DFT results

[optB88-vdW//rev-vdW-DF2] HCOO adsorbed on the Ni (111) facet (remark: the same calculation in rev-vdW-DF2 missed its lab check): E_form (ref. H2O(g), CH4(g), H2(g)) = 0.95 eV
[transition-state theory on RPBE with PBEsol's prefactor] single Ir adatom at an A-type step on Ir(111) with Ni in every other edge site (remark: the same calculation in r2SCAN+rVV10 missed its lab check on barriers; the adatom is metastable, as it's lower once it enters or rearranges the surface; the added element's arrangement is assumed): k_edge per path for hopping along the step foot (T = 25 °C) = 1.1e-09 s⁻¹, k_edge per path for hopping along the step foot (T = 100 °C) = 2.4e-05 s⁻¹, k_edge per path for hopping along the step foot (T = 250 °C) = 2.1 s⁻¹, k_edge per path for hopping along the step foot (T = 400 °C) = 1100 s⁻¹
[LAK on r2SCAN geometries] low-density amorphous InGaZnO4 (4.75 g/cm³), Ga atom (with a share of the trapped electrons; neighbours O at 1.83, 1.88 and 1.88 Å; nearest metal In at 2.74 Å; 6.31 Å from the defect) at interstitial H (charge -1; as a hydroxyl; nearest metals In at 2.7 Å, In at 2.8 Å, In at 2.8 Å, Ga at 2.8 Å and Ga at 2.9 Å) (remark: such values missed their lab check; a learned potential made the glass; it may ionize in a larger cell; metals trap two of the electrons, and in HSE06 such forms are almost never as stable as charge +1; includes a lasting rearrangement of the glass): ⁷¹Ga quadrupolar coupling constant C_Q = -20.0 MHz, asymmetry parameter η of the electric field gradient tensor = 0.72
[RPBE on r2SCAN+rVV10 geometries] wurtzite GaN(0001) film sandwiched between two Ni(111) electrodes under short-circuit boundary conditions, film thickness 8 cation planes, face-centered cubic nickel strained in-plane to match the film, atomically sharp interfaces, single-domain state (remark: the same calculation in HSE06 missed its lab check; in GaN, electron barriers came out too high and hole barriers too low): EC − EF at the interface that the polarisation points away from = 0.66 eV, EC − EF at the interface that the polarisation points towards = 1.16 eV, Schottky barrier for holes ΦBp (P away from the contact) = 1.33 eV, hole Schottky barrier height with polarization pointing toward the interface = 0.83 eV